r2SCAN meta-GGA run on NaRu2Si2 [I4/mmm] finished: formation energy = -0.4 eV per atom
r2SCAN meta-GGA run on ZrBeC [P63/mmc] finished: density = 5.98 g/cm³, cohesive energy = 6.35 eV/atom, states at Fermi level = 0.111 per eV per atom
GGA-PBE run on RbFeBr3 [Amm2] finished: volume = 31 Å³ per atom
r2SCAN meta-GGA run on Cs3AgC4 [R-3m] finished: formation energy = 0.2 eV per atom